DFT results

| compound | case | theory | remark | result |
|---|---|---|---|---|
| O vacancy near the Si4O5N2-on-Si(001) interface after H addition to the defect | 0.6 Å deep in a-Si4O5N2, measured from interface 1 | HSE06 | one site in one model; this method missed its lab check | defect level (+1/0) above E_V of silicon 0.36 eV; defect level (0/-1) above E_V of silicon 0.58 eV |
| interstitial H near the interfaces of the HfO2/SiO2/Si(110) structure | upper (110) Si/SiO2 face, interface 1, 3.4 Å into Si, bonded to 2 Si (charge +1) or 1 Si (charge -1) | HISS | one site in one model; a metastable level in HSE06; the same calculation in HSE06 missed its lab check | defect level (+1/0) above E_V of silicon 1.11 eV |
| interstitial hydrogen near the HfO2/Si(001) heterointerface | lower Si(001)/HfO2 interface 2, 7.9 Å into the Si, charge +1 bonded to 2 Si, charge -1 bonded to 1 Si | HSE06 | one site in one model; its depth differs with its charge; this method missed its lab check | defect level (+1/-1) above E_V of silicon 0.79 eV; CTL (+1/-1) depth below the Si CBM 0.34 eV; Fermi level above the amorphous HfO2 VBM at which charge states +1 and -1 have equal formation energy 3.57 eV; (+1/-1) charge transition level below the CBM of amorphous HfO2 1.99 eV |
| interstitial H near the interfaces of the Hf0.5Zr0.5O2/SiO2/Si(001) structure | 2.1 Angstrom into the amorphous SiO2 layer from interface 2, the first SiO2–Hf0.5Zr0.5O2 interface, bonded to 1 O at charge +1, to 1 Hf at charge -1 | r2SCAN | one site in one model; one charge is only metastable; not converged with the cell's size; the same calculation in HSE06 missed its lab check | defect level (+1/-1) above E_V of silicon -0.01 eV |
| B on Si's site near the interface of SiO2 on Si(001) (model 2) | 0.6 Å deep in a-SiO2, measured from interface 1 | HSE06 | one site in one model; this method missed its lab check | defect level (+1/0) above E_V of silicon 0.27 eV; defect level (0/-1) above E_V of silicon 0.94 eV |
| N vacancy near the Si3N4-on-Si(001) interface after H addition to the defect | 2.1 Å deep in a-Si3N4, measured from interface 1 | HISS | one site in one model; one charge is only metastable; the passivant doesn't stay bonded at the defect; includes a wider rearrangement of the stack; the defect moves or rebonds away from this site; the same calculation in HSE06 missed its lab check | defect level (+2/0) above E_V of silicon -0.53 eV |
| missing Si atom close to the Si2N2O/Si(001) heterointerface | 0.9 Å inside Si, measured from interface 1, 2 N + 2 Si bonded | TASK | one site in one model; a nearby site is lower; a lower state of another sort isn't counted; includes a wider rearrangement of the stack; its rebonding leaves an atom further out short of a bond; not converged with the cell's size; the same calculation in HSE06 missed its lab check | defect level (-2/-3) above E_V of silicon 0.96 eV |
| interstitial hydrogen near the Al2O3/Si(001) heterointerface | lower Si(001)/Al2O3 interface 2, 7.9 Å into the Si, charge +1 bonded to 2 Si, charge -1 bonded to 1 Si | r2SCAN | one site in one model; a metastable level in HSE06; the same calculation in HSE06 missed its lab check | defect level (0/-1) above E_V of silicon 0.54 eV |